Simulation summary

| formula | symmetry | system | functional | remark | result |
|---|---|---|---|---|---|
| FeB2O4 | C2/c | - | PBEsol | not the ground state | DOS near E_F (about ±0.4 eV) 0.128 states/eV per atom; spin polarization near E_F -97.59 %; largest local magnetic moment (spin contribution) 3.509 μ_B |
| Be17Zr2 | R-3m, no. 166 | neutral missing Zr atom, 38-atom simulation cell | r2SCAN | - | DOS near E_F (about ±0.4 eV) 0.170 states/eV per atom |
| Ge3Si2C | I-4m2 | - | GFN1-xTB (tight binding) | - | DOS near E_F (about ±0.4 eV) 0.108 states/eV per atom |
| Ba5La3S8 | R-3m | Sr substituting for Ba (site 2 of 3), 1 in 10 | WC | - | DOS near E_F (about ±0.4 eV) 0.326 states/eV per atom |
| RuAuZn2 | P4/mmm | neutral Zn-on-Au antisite, 32-atom cell | optB88-vdW | - | DOS near E_F (about ±0.4 eV) 0.399 states/eV per atom |
| Y6PtIn2 | P-62m, no. 189 | - | AM05 | - | DOS near E_F (about ±0.4 eV) 1.378 states/eV per atom |
| VPd3 | Pm-3m, no. 221 | K replacing vanadium, 1 out of 8 | PBEsol | - | DOS near E_F (about ±0.4 eV) 0.925 states/eV per atom; spin polarization near E_F 52.61 %; cell spin magnetic moment 5.785 μ_B; largest local magnetic moment (spin contribution) 1.339 μ_B |
| Zr7C3N4 | Cm, no. 8 | neutral missing C atom (site 1 of 3), 42-atom simulation cell | r2SCAN | - | DOS near E_F (about ±0.4 eV) 0.259 states/eV per atom |
| Sc2IrAl | Fm-3m, no. 225 | Hf replacing Sc, 1 out of 16 | HSE12s | - | DOS near E_F (about ±0.4 eV) 0.252 states/eV per atom |
| SrCaNi4Sn2 | P-6m2, no. 187 | - | WC | - | DOS near E_F (about ±0.4 eV) 0.647 states/eV per atom |
| Y3Te2S2 | P-1, no. 2 | neutral missing Y atom (next to 4 S and 2 Te), 35-atom simulation cell | LDA | - | DOS near E_F (about ±0.4 eV) 0.180 states/eV per atom |
| CaIrGaSn | Cmc21, no. 36 | - | MS-PBEl | - | DOS near E_F (about ±0.4 eV) 0.433 states/eV per atom |
| Mg5Rh6Sn | Cmmm, no. 65 | - | HISS | - | DOS near E_F (about ±0.4 eV) 0.297 states/eV per atom |
| La4Ir3Cu | Pmm2, no. 25 | neutral missing Ir atom (site 2 of 3), 32-atom simulation cell | HSE06 | - | DOS near E_F (about ±0.4 eV) 0.534 states/eV per atom |
| LaCu4Ga6 | P-6m2 | neutral La-on-Cu antisite (8-fold site), 33-atom cell | r2SCAN | - | DOS near E_F (about ±0.4 eV) 0.307 states/eV per atom |
| CrPd5P | P4/mmm | - | LDA | - | DOS near E_F (about ±0.4 eV) 0.700 states/eV per atom; spin polarization near E_F 73.61 %; largest local magnetic moment (spin contribution) 3.042 μ_B |
| Ti2C | P-3m1 | - | LDA | - | DOS near E_F (about ±0.4 eV) 0.897 states/eV per atom |
| La8Ru3Pt2 | P-1, no. 2 | neutral Pt antisite on the La site (next to 2 Pt and 2 Ru), 26-atom simulation cell | PBEsol | - | DOS near E_F (about ±0.4 eV) 0.738 states/eV per atom |
| SrZn3Ga2 | P6/mmm, no. 191 | - | HISS | - | DOS near E_F (about ±0.4 eV) 0.262 states/eV per atom |
| Ti2NbSn | P4/mmm, no. 123 | neutral Ti antisite on the Sn site, 32-atom simulation cell | HSE06 | - | DOS near E_F (about ±0.4 eV) 0.722 states/eV per atom |
| LaAl2Ge2 | P-3m1, no. 164 | - | PBEsol | - | DOS near E_F (about ±0.4 eV) 0.369 states/eV per atom |
| Y8Si3Te3Se | R-3m | neutral Te vacancy, 30-atom cell | r²SCAN+D3(BJ)-ATM | - | DOS near E_F (about ±0.4 eV) 0.437 states/eV per atom |
| YZr3N4 | Pm-3m, no. 221 | Hf replacing Zr, 1 out of 12 | HSE06 | - | DOS near E_F (about ±0.4 eV) 0.236 states/eV per atom |
| Nb3Ru4Al | P4/mmm, no. 123 | neutral missing Nb atom (14-fold site), 32-atom simulation cell | r2SCAN | - | DOS near E_F (about ±0.4 eV) 0.600 states/eV per atom |
| ScIr3B2 | P6/mmm, no. 191 | Mg replacing Sc, 25% Mg substitution | HSE06 | doubtful: the cells may differ in a second way, such as a distortion that only some of them made, so their differences needn't come from the stated change | DOS near E_F (about ±0.4 eV) 0.111 states/eV per atom |
| L12 TaCo3 | Pm-3m | - | HSEsol | - | DOS near E_F (about ±0.4 eV) 0.380 states/eV per atom |
| ordered Zr0.8Ti0.2N | I4/m, no. 87 | neutral interstitial N, 30-atom simulation cell | BEEF-vdW | - | DOS near E_F (about ±0.4 eV) 0.352 states/eV per atom |
| TiO | P-62m | Zn substituting for Ti (6-fold site), 1 in 18 | HSE06 | - | DOS near E_F (about ±0.4 eV) 0.137 states/eV per atom |
| FeNi5W2 | I4/mmm, no. 139 | - | WC | - | DOS near E_F (about ±0.4 eV) 1.145 states/eV per atom |
| Ti3Nb2C2N3 | I4/mmm, no. 139 | O replacing N (next to 2 Nb and 4 Ti), 1 out of 15 | HISS | - | DOS near E_F (about ±0.4 eV) 0.278 states/eV per atom |
| Ti2Ni3Cu3 | R32, no. 155 | neutral B at an interstitial site, 32-atom simulation cell | r2SCAN | - | DOS near E_F (about ±0.4 eV) 0.428 states/eV per atom |
| Ta7Mo | Pmmm | - | PBEsol | - | DOS near E_F (about ±0.4 eV) 1.150 states/eV per atom |